DFT results

mBEEF predicts that orthorhombic Ti3MoN2 (No. 44) (remark: doubtful: the average over energy may be far from the value at the Fermi level itself, and can even change the other way) has an average DOS within approximately ±0.2 eV of the Fermi level of 0.666 states/eV per atom.

BEEF-vdW gives tetragonal Ti5Rh (No. 123) an average DOS within approximately ±0.2 eV of the Fermi level of 1.328 states/eV per atom.